tetragonal Br2 Cl4 Rb2 Te1 [I4/mmm, No. 139], under uniaxial strain of +1.6% in the [110] direction / HSE / lattice parameter a: 7.560 angstrom / unit cell dimension c: 10.62 angstrom / ρ: 3.283 g/cm^3 / mean nearest-neighbor separation: 2.841 angstrom / shortest Te nearest-neighbour distance: 2.532 angstrom / longest Te bond length in the first coordination shell: 2.697 angstrom
tetragonal ordered In0.4Ga0.2Al0.4P [I-4m2, No. 119] / GW (G0W0 from r²SCAN) / calculated min. direct gap: 2.331 eV